Simulation summary

Mo substituting for Cu at the Σ5 (310)[001] symmetric tilt grain boundary in θ-CuAl2, 1.1 at/nm² of solute
functional: RPBE
remark: not checked against measurements; may include another fault beside the boundary; a lower, rearranged form isn't counted
E_seg at the most stable site vs. the same site type in bulk CuAl2 (negative if bound): -0.05 eV